Simulation summary

r2SCAN, for the best-conducting or the mean polarisation gives C14 ScFe2 (P63/mmc) (remark: above a zero of ε1 at 0.45 eV that is too damped to count) a lowest plasmon energy ħω_p (highest-conductivity or averaged polarization) of 9.03 eV.

r2SCAN with the gap of HSE06, with independent particles gives Sr3Ge6O9N4 (P3) a film k at 365 nm of 0.00 and a thin-film refractive index (n) at λ = 365 nm of 1.89.

r2SCAN predicts that ZnIn2SeS3 (P1) has an average volume per atom of 25 Å³ per atom.

r2SCAN+U predicts that LiNbO3-type FeScO3 (R3c) has a maximum longitudinal piezoelectric coefficient d33 of 5.2 pC/N, a maximum longitudinal piezoelectric constant e33 of 1.35 C/m2, a maximum e31,f of 0.24 C/m2, a dh of 4.9 pC/N, a minimum principal converse piezoelectric coefficient d with the field along the polar axis of -0.2 pC/N and a largest shear piezoelectric strain constant of 5.8 pC/N.

G₀W₀@r2SCAN gives MoB3 (R-3m) a hot-electron lifetime at 2 eV (G0W0) of 9.2 fs, a G0W0 electron inelastic scattering length at 2 eV of 4.0 nm, a G0W0 electron inelastic scattering length at 5 eV of 1.2 nm, a G0W0 hole lifetime at 2 eV of 16.4 fs and an inelastic mean free path (IMFP) of 2 eV holes from G₀W₀ of 5.3 nm.

DD-RSH-CAM with spin-orbit coupling gives β-HgCrO4 a calculated band gap of 4.0 eV.

r2SCAN0 gives ν-DyBO3 (P-1) a low-frequency dielectric constant of 11.

G₀W₀@PBEsol gives Mn3Co20B6 (Fm-3m) an inelastic lifetime τ of 2 eV electrons from PBEsol-based G0W0 of 3.1 fs, an electron λ_inel (2 eV, G₀W₀ on PBEsol) of 0.5 nm, an electron λ_inel (5 eV, G₀W₀ on PBEsol) of 0.6 nm, a G0W0/PBEsol hot-hole lifetime at 2 eV of 2.2 fs, a hole inelastic mean free path at 2 eV (G0W0 on top of PBEsol) of 0.2 nm and a ratio of majority-spin to minority-spin electron inelastic mean free paths at 2 eV (G0W0 on PBEsol) of 7.1.

rev-vdW-DF2 gives Zr2PdSb3 (P-4m2) a magnetization M of 0.0 μ_B/atom.

phonons alone in r2SCAN, at 300 K gives ScZr4N5 (C2/m) (spin-orbit: if heavy) a ρph(300 K) of 16.59 micro-ohm cm and an electron mean free path λ at 300 K (r2SCAN, with any SOC correction) of 5.7 nm.

HSE06+D3 gives Sb8Se3S9 (P-1) a calculated band gap of 1.6 eV.

HSE06 gives AgScW2O8 (C2/m) a magnetization M of 0.0 μ_B/atom.

r2SCAN+rVV10 gives NdCo2Ge2 (I4/mmm) a solar-weighted absorptance of a planar surface of 50 %, a light transmittance τv of a layer of thickness 10 nm under daylight illumination of 33 %, a plasmonic quality factor −ε1/ε2 at 633 nm of 0.00 and a reflectance at 633 nm of 44 %.

r2SCAN+U, quasi-harmonic to first order gives Ni2IO6 (Pnnm) a mean linear thermal expansivity α (r2SCAN+U, T = 300 K) of 9.8 10⁻⁶/K, a r2SCAN+U mean CLTE, 300 K to 1000 K of 12.0 10⁻⁶/K, a mean Grüneisen coefficient at 300 K using Hubbard-corrected r2SCAN of 1.06 and an αK_T at 300 K from r²SCAN+U of 3.06 MPa/K.

Boltzmann equation in r2SCAN predicts that ZnGaPS (R3m) has a wave-like tunneling fraction of the lattice thermal conductivity at 300 K from the Boltzmann transport equation with r2SCAN of 0.00 %, an anisotropy factor κ_lat(max)/κ_lat(min) at T = 300 K from the BTE with the r2SCAN meta-GGA of 1.09, a smallest principal value of the lattice thermal conductivity tensor at 300 K from the Boltzmann transport equation with r²SCAN of 30.35 W/mK, an average phonon linewidth-to-frequency ratio at 300 K from the Boltzmann transport equation with r2SCAN of 1.20 % and a κl,avg at T = 300 K (r²SCAN) of 31.2 W/mK.

Boltzmann equation in the hybrid HSE06 predicts that Tm2O2(CN2) (P-3m1) (temperature: 300) has an orientationally averaged κph at T = 300 K from the BTE with HSE06 force constants of 8.26 W/mK, a phonon thermal conductivity κph in the direction where it is lowest, from the Boltzmann equation with HSE06 at 300 K of 6.38 W/mK, a κL,max/κL,min at 300 K (HSE06, BTE) of 1.44, a mean ratio of phonon linewidth to phonon frequency at 300 K from the Boltzmann equation with HSE06 force constants of 1.90 % and a fractional contribution of the wave-like channel to κph at T = 300 K (BTE, HSE06 force constants) of 2.79 %.

r2SCAN+rVV10 gives stannite Cu2ZnSiTe4 (I-42m) a dh of 0.0 pC/N, a largest shear piezoelectric strain constant of 2.5 pC/N and a maximum thickness-shear electromechanical coupling coefficient k² of 0.1 %.

r2SCAN predicts that ZrMnFe (Amm2) has a magnetization M of 1.0 μ_B/atom.

at 0 K, r2SCAN gives Ti2Sn3O10 (P21) a maximum clamped Pockels coefficient r^S of 22.18 pm/V, a maximum n³r (clamped) of 228.9 pm/V and a clamped n³r/ε in the optimal direction (ε parallel to the applied field) of 5.91 pm/V.

G₀W₀@r2SCAN, with spin-orbit coupling where it matters, averaged at 300 K, over all directions gives chalcopyrite ZnSiP2 (I-42d) an average electron effective mass me* from G0W0 of 0.361 m₀.

r2SCAN predicts that Mg3Zn2Ga3 (Pmmm) has a K0 of 60 GPa.

r2SCAN predicts that V6Fe7 (R-3m) has an E_form of 0.0 eV/atom.

r2SCAN predicts that CaZnGe2 (P-3m1) has a calculated density of 4.78 g/cm³, an E_hull (compound itself excluded from the hull) of 105 meV per atom, a crystal binding energy relative to isolated atoms of 3.19 eV/atom and a density of states at the Fermi level of 0.26 per eV per atom.

r2SCAN predicts that MgMn2O4 (I41/amd) has a magnetization M of 0.0 μ_B/atom. Experiment gives MgMn2O4 (phase not stated) a saturation moment per atom of 0.029 μB (4.2 K, approximate).

r2SCAN predicts that CaTh4Bi5 (Immm) has a K0 of 65 GPa.

r2SCAN predicts that the (10-1) face of Sc2Zr2Co2In5 (P2/m) has a work function Φ of 4.4 eV.

r2SCAN predicts that MgAl2O4 spinel has a r2SCAN Boltzmann-transport lattice thermal conductivity κl along the best-conducting direction at 300 K of 35.84 W/mK.

HSE06 gives Mg2CdSe2S (Cmc21) a magnetization M of 0.0 μ_B/atom.

r2SCAN predicts that Sc3Pt2In3 (P-62m) has an average volume per atom of 20 Å³ per atom.

HSE06 gives BaMgTe2O7 (Ama2) a magnetization M of 0.0 μ_B/atom.

r2SCAN predicts that the (001) face of Mg2Ni5B4 (C2/m) (ISPIN = 1) has a surface energy γ of 1.2 J m⁻².

r2SCAN predicts that Ni3Cu4Zn (C2/m) has an RMS Fermi velocity vF,rms of 4.73 10⁵ m/s, a ħω_p,a of 4.86 eV, a plasma frequency ωp along b of 5.55 eV and a Drude plasma frequency for E ∥ c of 5.27 eV.